DFT results

At the r2SCAN meta-GGA level, a neutral Ge-on-Ru antisite defect in MgLaRu2Ge2 (P4mm, No. 99) (24-atom cell, from the pure elements) shows a formation energy E_f of 2.18 eV.

According to SevenNet-l3i5 (machine-learned potential), a neutral Sc monovacancy (site 1 of 2) in YSc3Al2N6 (C2/m, No. 12) (36-atom cell, from the pure elements) has a formation energy E_f of 8.45 eV.

At the vdW-DF-cx level, a neutral Ca-on-Rb antisite defect in Rb2CaMgBi2 (P-4m2, No. 115) (24-atom cell, from the pure elements) (remark: doubtful: it includes the strain energy of another functional's geometry) shows a formation energy E_f of 0.69 eV.

According to r2SCAN meta-GGA, a neutral Ti vacancy (site 2 of 2) in Cu2Ti3O8 (C2/m) (26-atom cell, from the pure elements) (remark: not the ground state) has a formation energy E_f of 13.60 eV.

At the r2SCAN+rVV10 level, a neutral Sr monovacancy (site 2 of 2) in Sr3MnN3 (Cmcm, No. 63) (28-atom cell, from the pure elements) (remark: doubtful: it includes the strain energy of another functional's geometry) shows a formation energy E_f of 2.68 eV.

At the PET-OMat-S (machine-learned potential) level, a neutral La vacancy (next to 4 Al and 4 Mg) in MgLa3Al2 (P-3m1) (48-atom cell, from the pure elements) shows a formation energy E_f of 1.23 eV.

At the r2SCAN+D3(BJ)-ATM level, a neutral Mg-on-Ru antisite defect in MgRu2Ge2 (P4/mbm, No. 127) (30-atom cell, from the pure elements) shows a formation energy E_f of 1.15 eV.

According to HSE06 hybrid DFT, a neutral Co vacancy in Co2WSi3 (P-4m2) (24-atom cell, from the pure elements) (remark: doubtful: it includes the strain energy of another functional's geometry) has a formation energy E_f of 3.63 eV.

At the revTPSS level, a neutral N interstitial in Zr4AlAs (P4/mcc) (24-atom cell, from the pure elements) (remark: doubtful: it includes the strain energy of another functional's geometry) shows a formation energy E_f of -1.71 eV.

At the DFT-LDA level, a neutral P monovacancy (site 2 of 3) in In6Al2N5P3 (Cm, No. 8) (32-atom cell, from the pure elements) (remark: doubtful: it includes the strain energy of another functional's geometry) shows a formation energy E_f of 1.36 eV.

According to HSE06 hybrid DFT, a neutral P monovacancy (next to 4 Ga) in Ga3AlP2As2 (Amm2, No. 38) (32-atom cell, from the pure elements) (remark: doubtful: it includes the strain energy of another functional's geometry) has a formation energy E_f of 3.93 eV.

At the rVV10 level, a neutral Mo monovacancy (site 1 of 2) in Mo3VTe8 (P-6m2, No. 187) (36-atom cell, from the pure elements) (remark: doubtful) shows a formation energy E_f of 3.07 eV.

According to r2SCAN+rVV10, a neutral In self-interstitial in InAlI4 (P2_1/m, No. 11) (24-atom cell, from the pure elements) (remark: doubtful) has a formation energy E_f of 1.61 eV.

According to r2SCAN meta-GGA, a neutral Co monovacancy in CaCoNiGe2 (I-4m2, No. 119) (25-atom cell, from the pure elements) has a formation energy E_f of 0.64 eV.

At the r2SCAN meta-GGA level, a neutral Zn-on-Ti antisite in TiCu3Zn4 (P4/mmm) (32-atom cell, from the pure elements) shows a formation energy E_f of 0.63 eV.

At the DFT-LDA level, a neutral Ga vacancy (next to 2 P and 2 Sb) in Ga3Al4P3Sb4 (Cm) (42-atom cell, from the pure elements) (remark: doubtful: it includes the strain energy of another functional's geometry) shows a formation energy E_f of 2.71 eV.

According to HSE06 hybrid DFT, a neutral Ga monovacancy in V3GaC2 (P6_3/mmc, No. 194) (48-atom cell, from the pure elements) (remark: doubtful: it includes the strain energy of another functional's geometry) has a formation energy E_f of 2.41 eV.

At the optB86b-vdW level, a neutral Mg vacancy (site 2 of 2) in Mg2Cd3ZnTe6 (Cm) (36-atom cell, from the pure elements) (remark: doubtful: it includes the strain energy of another functional's geometry) shows a formation energy E_f of 3.51 eV.

According to r2SCAN meta-GGA, a neutral Nb monovacancy (site 3 of 3) in Nb3Mo4 (R3m, No. 160) (28-atom cell, Mo-rich) has a formation energy E_f of 3.88 eV.

According to PET-OMat-S (machine-learned potential), a neutral Mg-on-Te antisite defect (site 4 of 6) in Mg3HgZn2Te6 (P3m1, No. 156) (36-atom cell, from the pure elements) has a formation energy E_f of 4.31 eV.

According to DFT (PBEsol), a neutral Si monovacancy (next to 2 Ge and 2 Si) in Si3Ge2Sn (I-4m2, No. 119) (30-atom cell, from the pure elements) (remark: doubtful: a label or description may not fit the structure that was computed) has a formation energy E_f of 0.83 eV.

According to HSE06 hybrid DFT, a neutral H interstitial in CaAu2Ge2 (I4/mmm, No. 139) (25-atom cell, from the pure elements) (remark: doubtful: it includes the strain energy of another functional's geometry) has a formation energy E_f of 0.80 eV.

At the r2SCAN meta-GGA level, a neutral Sn-on-Ti antisite in TiRh2Sn (I4/mmm) (32-atom cell, from the pure elements) shows a formation energy E_f of 2.47 eV.

According to optPBE-vdW, a neutral Mo monovacancy (next to 3 S and 3 Se) in Ti2Mo2S5Se3 (P3m1, No. 156) (36-atom cell, from the pure elements) (remark: doubtful: it includes the strain energy of another functional's geometry) has a formation energy E_f of 5.35 eV.